Calculated properties

Calculations on cubic Mg4HfGeO8 (space group F-43m) with r2SCAN yield a formation enthalpy of -2.90 eV atom⁻¹. Calculations on trigonal CaMg2AsP (space group P3m1) (1/1 SL) with r2SCAN yield a formation enthalpy of -1.14 eV atom⁻¹.